[r2SCAN] orthorhombic TiHfSb [Pnma]: density = 9.55 g/cm³, energy above competing phases = -38 meV/atom, cohesive energy = 5.12 eV/atom, states at Fermi level = 0.55 per eV per atom
[r2SCAN] ScSn2 [I41/amd]: density = 6.63 g/cm³, energy above competing phases = -10 meV/atom, cohesive energy = 3.96 eV/atom, states at Fermi level = 0.48 per eV per atom
[r2SCAN] tetragonal In₂ZnGeN₄ [I4̄2m]: density = 6.57 g/cm³, energy above competing phases = 47 meV/atom, cohesive energy = 3.83 eV/atom
[r2SCAN] RuSb2O6 [P42/mnm]: density = 6.98 g/cm³, energy above competing phases = 92 meV/atom, cohesive energy = 4.47 eV/atom, states at Fermi level = 0.32 per eV per atom
[r²SCAN+rVV10] tetragonal AlGe₂As [I4̄2d]: density = 4.38 g/cm³, energy above competing phases = 295 meV/atom, cohesive energy = 3.74 eV/atom
[r2SCAN] cubic TlZr₃N [Pm3̄m]: density = 8.90 g/cm³, cohesive energy = 5.63 eV/atom, states at Fermi level = 0.848 per eV per atom
[r2SCAN] monoclinic HfMg₂O₄ [C2/m]: density = 5.42 g/cm³, energy above competing phases = 90 meV/atom, cohesive energy = 6.26 eV/atom
[r2SCAN] ZnAlAsSe [R3m]: density = 4.49 g/cm³, energy above competing phases = 0 meV/atom, cohesive energy = 3.35 eV/atom
[r2SCAN] CaAgF4 [I4/mcm]: density = 4.54 g/cm³, energy above competing phases = -12 meV/atom, cohesive energy = 4.21 eV/atom
[rev-vdW-DF2] tetragonal CuBa₂S₂Br₂ [I4/mmm]: density = 4.93 g/cm³, energy above competing phases = 4 meV/atom, states at Fermi level = 0.18 per eV per atom
[r2SCAN] hexagonal Al₂CoHf₆ [P6̄2m]: density = 11.27 g/cm³, energy above competing phases = -9 meV/atom, cohesive energy = 5.90 eV/atom, states at Fermi level = 1.02 per eV per atom
[r²SCAN+rVV10] monoclinic VCu₃Ba₂S₆ [C2/c]: density = 4.58 g/cm³, energy above competing phases = 8 meV/atom, cohesive energy = 4.63 eV/atom
[PBEsol] orthorhombic BaGe₂O₅ [Cmce]: density = 6.18 g/cm³, energy above competing phases = 16 meV/atom
[r2SCAN] In2Se2S [P61]: density = 4.84 g/cm³, energy above competing phases = 15 meV/atom, cohesive energy = 3.26 eV/atom
[r²SCAN+rVV10] orthorhombic CoFeHo [Imma]: density = 9.96 g/cm³, energy above competing phases = 23 meV/atom, states at Fermi level = 0.50 per eV per atom
[r2SCAN] orthorhombic Rh₂CaO₄ [Pnma]: density = 6.79 g/cm³, energy above competing phases = -45 meV/atom, cohesive energy = 5.12 eV/atom
[r2SCAN] ilmenite-type NbLiO₃: density = 4.41 g/cm³, cohesive energy = 6.07 eV/atom; vs experimental value: NbLiO3 (R3c): density 4.65 g/cm³ (congruent composition)
[r2SCAN] orthorhombic MoTiB [Cmcm]: density = 7.04 g/cm³, energy above competing phases = 3 meV/atom, cohesive energy = 6.13 eV/atom, states at Fermi level = 0.47 per eV per atom
[LDA] monoclinic BiAuPd₄ [C2/m]: density = 14.36 g/cm³, energy above competing phases = 30 meV/atom, states at Fermi level = 0.46 per eV per atom
[r2SCAN] HfZr2C3 [Immm]: density = 8.53 g/cm³, energy above competing phases = 4 meV/atom, cohesive energy = 7.79 eV/atom, states at Fermi level = 0.13 per eV per atom
[r2SCAN] monoclinic IrLa₂NaO₆ [P2₁/c]: density = 7.31 g/cm³, energy above competing phases = -24 meV/atom, cohesive energy = 5.82 eV/atom
[r2SCAN] rhombohedral Al₂CaAs₂ [R3̄m]: density = 3.48 g/cm³, energy above competing phases = 34 meV/atom, cohesive energy = 3.83 eV/atom
[r2SCAN] rock-salt ScS: density = 3.61 g/cm³, energy above competing phases = 15 meV/atom, states at Fermi level = 0.51 per eV per atom; vs experimental value: density 3.66 g/cm³ (NaCl type, 298 K)
[r²SCAN+rVV10] Sr2As [I4/mmm]: density = 4.29 g/cm³, energy above competing phases = 87 meV/atom, cohesive energy = 3.38 eV/atom, states at Fermi level = 0.25 per eV per atom